DFT results

When a neutral Sr-site vacancy in SrAuBi in #194 (24-atom host supercell, chemical potentials taken from the elemental phases) is calculated with TPSS (remark: doubtful: it includes the strain energy of another functional's geometry), the energy of formation is 3.19 eV.
We ran r2SCAN on the (110) surface of MoSi2-type Zr2Cu (6.8 Å slab) and found that its E_vac − EF is 3.87 eV.
We ran PBEsol on a neutral La-on-Pd antisite (site 3 of 3) in Ca3La3Pd4 in C2 (30-atom cell, from the pure elements) and found that its energy of formation is 2.78 eV.
We ran HSE06 on the (100) surface of MgPb4S4Se in C2/m (11.8 Å film) and found that its electron affinity χ is 2.91 eV.
When Nb4Mo3Ru in #47 is calculated with PBEsol, the volume is 16.1 Å³ per atom.
We ran SevenNet-l3i5 (machine-learned potential) on ordered Hf0.5Zr1.5Au in #99 and found that its softest optical mode frequency at q = 0 (negative if unstable) is 50.63 cm^-1.
When the (101) surface of Sc4Co in #87 (11.9 Å slab) is calculated with LDA, the E_vac − EF is 3.11 eV.
When a sheet of Hf3SnS8 in P2/m (2 layers) is calculated with r²SCAN+rVV10, the electron affinity χ is 5.66 eV.
When ZrNbFe2P2 in #31 is calculated with HSE03, the calculated band-gap energy is 0.00 eV.
When the (001) surface of CaAuAl2 in #63 (3.5 Å slab) is calculated with HSEsol (remark: doubtful: it includes the strain energy of another functional's geometry), the specific surface energy is 1.39 J/m^2.
When the (110) surface of VW2Cr3 in #123 (8.4 Å slab) is calculated with r2SCAN, the specific surface energy is 3.45 J/m^2.
When neutral antisite Pd on the Sc sublattice (11-fold site) in Sc5Pd2As in #69 (cell size N_atoms = 32) is calculated with rMS-RPBEl, the electronic density of states near the Fermi level (within about 0.4 eV) is 0.831 states/eV per atom.